Calculated properties

Calculations on Y2ScN3 [No. 164] with r²SCAN with spin–orbit coupling yield a valence spin splitting of 0.00 meV, a valence spin splitting coefficient α of 0.00 eV Å, a conduction spin splitting of 0.00 meV and a conduction spin splitting coefficient α of 0.00 eV Å. Calculations on BaCaCdCl6 [P-31c] with r²SCAN with spin–orbit coupling yield a valence spin splitting of 0.00 meV, a valence spin splitting coefficient α of 0.00 eV Å, a conduction spin splitting of 0.00 meV and a conduction spin splitting coefficient α of 0.00 eV Å.